With rev-vdW-DF2, we obtain for CaBiBr2 (space group R-3m, no. 166) an E_compound − E_competing phases of 38 meV/atom. With r2SCAN, we obtain for PdH (space group P63/mmc, no. 194) an E_compound − E_competing phases of 71 meV/atom and a density of states at the Fermi level of 0.25 per eV per atom. Calculations on LiPd2Cu (space group P4/mmm, no. 123) with r2SCAN yield an E_compound − E_competing phases of -20 meV/atom and a density of states at the Fermi level of 0.28 per eV per atom. Calculations on Li2Ag5In (space group I4/mmm, no. 139) with r2SCAN yield an E_compound − E_competing phases of 12 meV/atom and a density of states at the Fermi level of 0.24 per eV per atom.